{"formula": "CrB-type NbB", "sg": "Cmcm", "case": "+1.5% biaxial strain in the (010) plane", "xc": "r2SCAN", "largest Nb–ligand distance in the first coordination shell [Å]": 2.568, "εzz (z normal to the (010) plane) [%]": -0.656}
{"formula": "NbMo₂", "sg": "Cmcm, orthorhombic", "case": "at a pressure of 2 GPa", "xc": "r2SCAN", "largest Nb–ligand distance in the first coordination shell [Å]": 2.804, "relative change in volume ΔV/V0 [%]": -0.815}
{"formula": "CrNb₂CN₂", "sg": "Immm, orthorhombic", "case": "(010) biaxial strain, ε = +1.5%", "xc": "r2SCAN", "largest Nb–ligand distance in the first coordination shell [Å]": 2.353, "εzz (z normal to the (010) plane) [%]": -0.711}
{"formula": "R-diniobium pentoxide", "case": "+2% [010] uniaxial strain", "xc": "r2SCAN", "remark": "doubtful: two programs disagree under PBEsol", "largest Nb–ligand distance in the first coordination shell [Å]": 2.205}